Calculated properties

## monoclinic Ag2FeInO4 (space group C2/m, monoclinic)
r²SCAN results
magnetic moment per atom: 0.00 μ_B/atom

## TiAgF6 (space group P-1)
MVS results
magnetic moment per atom: 0.13 μ_B/atom